Calculated properties

monoclinic ZrO2 [P21/c], Ba on Zr's site, charge -1, spin 1/2, about C1 symmetry, nucleus: Zr with 7 O at 2.02 to 2.35 Å, 2.14 Å from the atom with the most spin by PBEsol on HSE06 geometries (remark: this charge is never the stable one; the isotropic part lacks core polarization) → ⁹¹Zr anisotropic hyperfine coupling constant b (A∥ = a + 2b) -2.31 MHz